InGa3Te2S2 (Pm, no. 6); r²SCAN (remark: doubtful: it includes the strain energy of another functional's geometry); formation energy per atom: -0.48 eV per atom
TiNb3C2P2 (P3m1, no. 156), (11-20) surface plane, 4.9 Å film; GGA-PBEsol; density of states within about 0.2 eV of the Fermi energy: 0.496 states/eV per atom
MgHf2Ir3 (P4/mmm, no. 123), (101) surface plane, 9.0 Å film; r2SCAN+SOC; calculated band gap: 0.00 eV
Mg2Cd2SeTe3 (R3m, no. 160), mercury at the cadmium position (next to 4 Te), 1 in 8; r2SCAN+rVV10; calculated maximum bandgap in the neighbourhood of the Fermi energy: 1.006 eV; calculated electronic gap between occupied and empty levels: 1.006 eV
Ir2CuO6 (P42/mnm), (100) surface, 6.7 Å film; r²SCAN; average nearest-neighbor distance: 1.898 angstrom; slab thickness between the outermost nuclei: 6.592 angstrom; smallest interatomic separation: 1.817 angstrom
Zn2CdTe3 (Cmc21, no. 36), (100) surface plane, 19.7 Å film; r2SCAN+rVV10; specific surface energy: 0.38 J/m²
MgZn2F6 (P-31m, no. 162), (10-10) surface plane, 17.7 Å film; vdW-DF3-opt2; calculated minimum direct energy gap: 4.489 eV
HgZn3S3Te (R3m, no. 160), neutral sulfur vacancy (site 1 of 3), 32-atom cell; GGA-PBEsol (remark: doubtful: the moment doesn't fit the electron count, so bands are partly filled on this k-mesh); net spin magnetic moment per cell: 0.968 Bohr magnetons; largest on-site spin moment: 0.072 Bohr magnetons